First-principles data

α-cristobalite SiO2(101) with 4.9 single silanols per nm², etch step (*O)3SiBr + HF(g) → (*O)2SiBrF + *OH (HF breaking the Si-O back bond), 1.63 nm² cell by r2SCAN+rVV10 → E_HOMO − E_vac of the slab before reaction -7.97 eV, lowest unoccupied level of the slab relative to the vacuum level before reaction -1.59 eV, outward dipole moment of the cell with the products adsorbed, relative to the unreacted surface 0.14 e Å
H/Si0.5Ge0.5(100)-(2×1) at a coverage of one H on each dimer atom, etch step (*Ge)(*GeH)(*Si)SiH + H2O(g) → (*GeH)(*Si)SiH(OH) + *GeH (H2O breaking the Si-Ge back bond), attack on the 2.40 Å bond of Si, initial distances to H, Si, Ge and Ge of 1.49, 2.36, 2.40 and 2.45 Å respectively, 1.22 nm² slab cell by r2SCAN+rVV10 (remark: its k-points omit Γ, so the gap may be too wide; one random arrangement of the alloy) → E_HOMO − E_vac of the slab before reaction -5.06 eV, lowest unoccupied level of the slab relative to the vacuum level before reaction -3.38 eV
β-Si3N4(0001) with 6.0 × 10¹⁴ NH2/cm² and 6.0 × 10¹⁴ NH/cm², etch step (*N)2HfF2 + HCl(g) → (*N)HfClF2 + *NH (HCl breaking the Hf-N back bond; once the site has reacted with 1 HF; Hf in place of the reacting Si atom; the site also has a dative bond to *NH; the site also has a dative bond to *NH2), cell area 1.50 nm² by r2SCAN+rVV10 → E_HOMO − E_vac of the slab before reaction -4.73 eV, lowest unoccupied level of the slab relative to the vacuum level before reaction -0.75 eV
bare wz-ZnO(10-10) slab, etch step HCl(g) → Cl (on 1 Zn) + H (on 1 O) (HCl splitting its H-Cl bond, starting over Zn and O), cell area 1.34 nm² by r2SCAN+rVV10 → E_HOMO − E_vac of the slab before reaction -5.91 eV, lowest unoccupied level of the slab relative to the vacuum level before reaction -4.68 eV, outward dipole moment of the cell with the products adsorbed, relative to the unreacted surface -0.40 e Å
a-Al2O3 slab with 7.2 surface OH per nm², inhibitor layer of hexafluoroacetylacetone (enol) (bound by Hhfac + OH* → C5HO2F6* + H2O), A = 1.11 nm², θ = 0.9 molecules nm⁻² by r2SCAN+rVV10 (remark: one patch of a glass that a learned potential made; the slab has a lower form) → vacuum-aligned highest occupied level of the slab -6.59 eV, lowest unoccupied eigenvalue of the slab, aligned to the vacuum level -3.50 eV
initially bare monoclinic HfO2 (-111) surface at a HBr coverage of 3.1 nm⁻², 1.31 nm² supercell by HSE06//r2SCAN+rVV10 (remark: a rebuilt layer, which a real surface needn't reach) → highest occupied energy level of the slab with respect to vacuum -7.66 eV, slab EC relative to the vacuum level -2.40 eV
H-covered AlN(0001)-2×2 with N adatoms, neutral Ga atom on Al's site, cell area 1.00 nm² by r2SCAN+rVV10 (remark: its k-points omit Γ, so the gap may be too wide) → highest occupied level of the slab (with Ga in the top atomic layer (a covered site), relative to vacuum) -6.20 eV, lowest unoccupied level of the slab (with Ga in the top atomic layer (a covered site), relative to vacuum) -1.94 eV, highest occupied level of the slab (with Ga in the top atomic layer (a site that bears an adatom), relative to vacuum) -6.26 eV, lowest unoccupied level of the slab (with Ga in the top atomic layer (a site that bears an adatom), relative to vacuum) -2.11 eV
Cl-adsorbed Si(100) (θ = 10.2 Cl/nm², clean starting surface: p(2×2), buckled dimers), 1.18 nm² supercell by HSE06//r2SCAN+rVV10 (remark: a rebuilt layer, which a real surface needn't reach; r2SCAN+rVV10 missed its lab check on level shifts) → highest occupied energy level of the slab with respect to vacuum -6.69 eV, slab EC relative to the vacuum level -4.64 eV
Cu2O(100) with a bridging OH density of 5.6 nm⁻², as a model of the native oxide on Cu, full inhibitor layer of butanethiol (bound by BuSH + OH* → C4H9S* + H2O), A = 1.43 nm², θ = 5.6 molecules nm⁻² by r2SCAN+rVV10 → vacuum-aligned highest occupied level of the slab -3.59 eV, lowest unoccupied eigenvalue of the slab, aligned to the vacuum level -2.36 eV
a-InGaZnO4 slab with 6.9 surface OH per nm², full inhibitor layer of (dimethylamino)trimethylsilane (bound by SiMe3(NMe2) + H* → SiC3H9* + C2H7N), A = 1.16 nm², θ = 3.4 molecules nm⁻² by r2SCAN+rVV10 (remark: one patch of a glass that a learned potential made; the slab has a lower form) → vacuum-aligned highest occupied level of the slab -5.84 eV, lowest unoccupied eigenvalue of the slab, aligned to the vacuum level -3.94 eV
AlN(0001), with three F for every four top Al atoms, 1.33 nm² supercell by r2SCAN+rVV10 (remark: one edge is a state of the slab's back; the polar slab has an unscreened field) → highest occupied energy level of the slab with respect to vacuum -8.65 eV, slab EC relative to the vacuum level -5.05 eV
(2×1)-reconstructed Ge(100) surface with each dimer atom capped by a single Br, etch step (*Ge)2GeBr2 → the surface without it + GeBr2(g) (GeBr2 leaving; once the site has reacted with 1 Br2), cell area 1.28 nm² by r2SCAN+rVV10 (remark: includes the strain of a crowded layer; its k-points omit Γ, so the gap may be too wide) → E_HOMO − E_vac of the slab before reaction -5.97 eV, lowest unoccupied level of the slab relative to the vacuum level before reaction -4.90 eV, slab HOMO energy vs. vacuum after reaction, with any gas-phase product removed -6.14 eV, position of the slab's lowest empty electronic level after the step and loss of any gaseous product (vacuum level set to zero) -5.73 eV
bare β-Ga2O3(010), etch step HF(g) → F (on 1 Ga) + H (on 1 O) (HF splitting its H-F bond, starting over Ga and O), 1.37 nm² cell by r2SCAN+rVV10 (remark: the surface is metastable, as it has a lower form) → E_HOMO − E_vac of the slab before reaction -6.44 eV, lowest unoccupied level of the slab relative to the vacuum level before reaction -4.57 eV, outward dipole moment of the cell with the products adsorbed, relative to the unreacted surface -0.15 e Å
clean (100) facet of MgO, etch step Br2(g) → Br (on 1 Mg) + Br (on 1 O) (Br2 breaking its Br-Br bond), cell area 1.41 nm² by r2SCAN+rVV10 → E_HOMO − E_vac of the slab before reaction -5.46 eV, lowest unoccupied level of the slab relative to the vacuum level before reaction -1.39 eV, change in outward dipole moment per cell from the initial surface to the transition state -0.90 e Å
H-covered 4H-SiC(000-1), neutral P atom on C's site, 0.98 nm² cell by r2SCAN+rVV10 (remark: its k-points omit Γ, so the gap may be too wide) → highest occupied level of the slab (with P in the top atomic layer, relative to vacuum) -3.17 eV, lowest unoccupied level of the slab (with P in the top atomic layer, relative to vacuum) -1.87 eV, highest occupied level of the slab (with P in the top atomic layer, without that site's H, relative to vacuum) -4.48 eV, lowest unoccupied level of the slab (with P in the top atomic layer, without that site's H, relative to vacuum) -1.37 eV
sixfold-coordinated site on ScF3(100), 1.62 nm² supercell by HSE06-D3(BJ)//r2SCAN+rVV10 → highest occupied energy level of the slab with respect to vacuum -11.18 eV, slab EC relative to the vacuum level -3.52 eV
adsorbate-free AlN(11-20), neutral P atom on N's site, cell area 1.07 nm² by r2SCAN+rVV10 (remark: its k-points omit Γ, so the gap may be too wide) → highest occupied level of the slab (with P in the third atomic layer, relative to vacuum) -5.59 eV, lowest unoccupied level of the slab (with P in the third atomic layer, relative to vacuum) -2.12 eV, highest occupied level of the slab (with P in the fourth atomic layer, relative to vacuum) -5.62 eV, lowest unoccupied level of the slab (with P in the fourth atomic layer, relative to vacuum) -2.06 eV
initially clean diamond(100)-(2×1) with symmetric dimers after adsorption of 7.9 H atoms per nm², 1.01 nm² supercell by r2SCAN+rVV10 (remark: r2SCAN+rVV10's magnetism here may be an artefact; this method missed its lab check on level shifts) → highest occupied energy level of the slab with respect to vacuum -5.21 eV, slab EC relative to the vacuum level -2.88 eV
monolayer MoS2 with 2.9 × 10¹⁴ cm⁻² of its sulfur atoms replaced by fluorine, 1.40 nm² supercell by HSE06//r2SCAN+rVV10 → highest occupied energy level of the slab with respect to vacuum -5.39 eV, slab EC relative to the vacuum level -4.48 eV
hydroxylated m-ZrO2(-111) with 4.5 bridging OH/nm², inhibitor layer of aniline (bound by aniline + OH* → C6H6N* + H2O), A = 1.33 nm², θ = 0.8 molecules nm⁻² by r2SCAN+rVV10 → vacuum-aligned highest occupied level of the slab -5.14 eV, lowest unoccupied eigenvalue of the slab, aligned to the vacuum level -2.14 eV
clean Y2O3(111) slab with the bixbyite structure, 1.94 nm² supercell by HSE06-D3(BJ)//r2SCAN+rVV10 → highest occupied energy level of the slab with respect to vacuum -6.37 eV, slab EC relative to the vacuum level -1.99 eV
H-Si(110) surface, neutral Sn atom on Si's site, cell area 1.25 nm² by r2SCAN+rVV10 (remark: its k-points omit Γ, so the gap may be too wide) → highest occupied level of the slab (with Sn in the third atomic layer, relative to vacuum) -5.00 eV, lowest unoccupied level of the slab (with Sn in the third atomic layer, relative to vacuum) -3.52 eV, highest occupied level of the slab (with Sn in the fourth atomic layer, relative to vacuum) -4.99 eV, lowest unoccupied level of the slab (with Sn in the fourth atomic layer, relative to vacuum) -3.51 eV
hydroxylated bixbyite In2O3(111) [3.4 bridging OH nm⁻², 3.4 OH nm⁻² → Cl], 1.78 nm² supercell by r2SCAN+rVV10 → highest occupied energy level of the slab with respect to vacuum -7.49 eV, slab EC relative to the vacuum level -5.59 eV